According to HSEsol, Ga8BiAs7 [F-43m, no. 216] has a theoretical fundamental gap including spin–orbit effects of 0.31 eV, a ρ_calc of 5.76 g cm⁻³ and a decomposition energy ΔEd (compound minus competing phases) of 34 meV per atom.

At the r2SCANh level, Zn16GaAl15O16N16 [Cm, no. 8] shows a theoretical fundamental gap including spin–orbit effects of 3.26 eV, a ρ_calc of 4.72 g cm⁻³ and a decomposition energy ΔEd (compound minus competing phases) of 5 meV per atom.

At the r2SCANh level, Cd7Be8SnO16 [I-4, no. 82] shows a theoretical fundamental gap including spin–orbit effects of 1.22 eV, a ρ_calc of 6.14 g cm⁻³ and a decomposition energy ΔEd (compound minus competing phases) of 182 meV per atom.

At the r2SCANh level, Mg8Ga16Si8As31P [Cm, no. 8] shows a theoretical fundamental gap including spin–orbit effects of 1.65 eV, a ρ_calc of 4.41 g cm⁻³ and a decomposition energy ΔEd (compound minus competing phases) of 16 meV per atom.

According to r2SCANh, LaIn7Al24P32 [P-43m, no. 215] has a theoretical fundamental gap including spin–orbit effects of 2.44 eV, a ρ_calc of 3.06 g cm⁻³ and a decomposition energy ΔEd (compound minus competing phases) of 53 meV per atom.

According to r2SCANh, NaAg7Ga8O16 [P1] has a theoretical fundamental gap including spin–orbit effects of 1.65 eV, a ρ_calc of 6.12 g cm⁻³ and a decomposition energy ΔEd (compound minus competing phases) of 63 meV per atom.

At the r2SCANh level, Bi15ScO24 [P1] shows a theoretical fundamental gap including spin–orbit effects of 3.33 eV, a ρ_calc of 8.27 g cm⁻³ and a decomposition energy ΔEd (compound minus competing phases) of 35 meV per atom.

According to HSE06, Ag16Al15SbSe8S24 [P1, no. 1] has a theoretical fundamental gap including spin–orbit effects of 2.29 eV, a ρ_calc of 4.22 g cm⁻³ and a decomposition energy ΔEd (compound minus competing phases) of 27 meV per atom.

At the HSE06 level, Lu15InZr16O56 [C2, no. 5] shows a theoretical fundamental gap including spin–orbit effects of 5.61 eV.

At the HSE06 level, Ba15Ti24SnO64 [Cm, no. 8] shows a theoretical fundamental gap including spin–orbit effects of 3.13 eV.

At the r2SCANh level, Zn16Si8O31Te [P1, no. 1] shows a theoretical fundamental gap including spin–orbit effects of 2.35 eV, a ρ_calc of 4.82 g cm⁻³ and a decomposition energy ΔEd (compound minus competing phases) of 91 meV per atom.

According to HSEsol, Ga16Al16BiAs31 [Fmm2, no. 42] has a theoretical fundamental gap including spin–orbit effects of 1.53 eV, a ρ_calc of 4.67 g cm⁻³ and a decomposition energy ΔEd (compound minus competing phases) of 13 meV per atom.

At the r2SCANh level, La17Bi6ScO36 [P1] shows a theoretical fundamental gap including spin–orbit effects of 3.54 eV and a ρ_calc of 6.58 g cm⁻³.

According to r2SCAN's bands with HSE06's correction to the gap (with spin-orbit coupling), Ba2PI [R-3m, no. 166] (temperature: 300, carriers: electrons, doping: 19) has a theoretical fundamental gap including spin–orbit effects of 1.95 eV.

At the HSEsol level, Cs16AgCu15Se16 [C2/m, no. 12] shows a theoretical fundamental gap including spin–orbit effects of 2.39 eV, a ρ_calc of 4.73 g cm⁻³ and a decomposition energy ΔEd (compound minus competing phases) of 30 meV per atom.

At the r2SCANh level, Y17Bi6SbO36 [P1, no. 1] shows a theoretical fundamental gap including spin–orbit effects of 3.35 eV and a ρ_calc of 6.17 g cm⁻³.